Computed values

Crystal, Space group, Functional, Result
hexagonal La₃RhIrPdSn₃, P6̄, DFT-r2SCAN, unscreened free-electron (Drude) plasma energy 2.77 eV; minimum unscreened plasma energy over polarizations 2.57 eV; lowest plasmon energy 13.40 eV; α_s (opaque sample) 50 %; luminous transmittance T_lum for a 10 nm thin film 24 %; spectral extent of optical hyperbolicity 0.00 eV
monoclinic K₂Hg₂(SO₃)Cl₄, P2₁/m, DFT-r2SCAN, electron effective mass m_e* at 6° from c 0.79 mₑ; electron mass parallel to the b-axis 1.0 mₑ; electron effective mass m* along a direction tilted 6° from the reciprocal axis a* 2.1 mₑ
monoclinic Ag₅Cu₃HP₄O₁₆, C2/c, DFT-r2SCAN, m_e* (DOS) 9.5 mₑ; effective DOS N_c (T = 300 K) 7.4e+20 cm⁻³; gap to the next-higher conduction band in the same spin channel 0.00 eV; spin splitting between the conduction band edges 0.33 eV; hole mass 3.5 mₑ; density of states effective mass of holes 4.8 mₑ
hexagonal MgPdGa, P6̄m2, DFT-r2SCAN, imaginary dielectric function ε_2 (interband only) at 3 eV 11; imaginary dielectric function ε_2 (interband only) at 5 eV 5.9
tetragonal Ho₅In₃, I4/mcm, DFT-r2SCAN, mean Bader basin volume V_Bader of Ho 21.2 Å3; mean Bader basin volume V_Bader of In 37.9 Å3
triclinic C₇H₁₃N₅, P1̄, DFT-HSE06, calculated minimum direct band gap 6.95 eV; calculated E_g (with SOC) 6.90 eV
monoclinic Rb₃Sr₂PaS₆, C2/m, r²SCAN+rVV10 shifted to the HSE06 gap, direct absorption onset at α = 1 μm⁻¹ 3.73 eV; calculated absorption onset energy minus bandgap 0.27 eV; direct absorption onset at α = 10 μm⁻¹ 3.79 eV; coefficient of direct absorption for 589 nm light 0.00 per μm; ideal solar conversion efficiency of a 0.5 micron thick PV cell without phonon-assisted absorption 0.8 %
AgBeF3, C2/c, DFT-r2SCAN, average partial charge on silver by Bader partitioning 0.81 e; average partial charge on beryllium by Bader partitioning 1.78 e; average partial charge on fluorine by Bader partitioning -0.86 e
rhombohedral Rb₃Na₃MnBr₈, R3̄m, r²SCAN+U+rVV10, net magnetization 0.33 μB/atom
scheelite-type sodium lanthanum double tungstate, I4̄, DFT-r2SCAN, energy above the ground-state hull 0.0 meV per atom; atomisation energy per atom 6.39 eV atom⁻¹; density 6.57 g/cm3; energy of formation including the spin-orbit interaction -2.741 eV atom⁻¹
triclinic C₁₃H₁₅N₃O₂S, P1̄, r²SCAN+rVV10, second-order elastic constant C45 2.0 GPa; second-order elastic constant C46 2.1 GPa; second-order elastic constant C56 0.9 GPa
monoclinic Ca₂Mn₂N₃, C2/m, DFT-r2SCAN, largest sphere-integrated spin magnetisation 2.84 μB
monoclinic silicon monotelluride, Cm, r²SCAN+rVV10, average partial charge on silicon by Bader partitioning 0.51 e; average partial charge on tellurium by Bader partitioning -0.51 e
VCrB4, Immm, DFT-r2SCAN, ε′(633 nm) 0.76; imaginary part of the dielectric function at 633 nm 20
Ru4Rh3Pt2, C2/m, DFT-r2SCAN, second-order elastic constant C44 216 GPa; second-order elastic constant C55 203 GPa; second-order elastic constant C66 224 GPa; second-order elastic constant C15 6.9 GPa; second-order elastic constant C25 0.2 GPa; second-order elastic constant C35 2.3 GPa
tetragonal Mg₆ZnSn, P4/mmm, DFT-r2SCAN, shortest Mg–Mg bond length 3.03 Å; minimum Mg–Zn interatomic distance 3.03 Å; minimum Mg–Sn interatomic distance 3.10 Å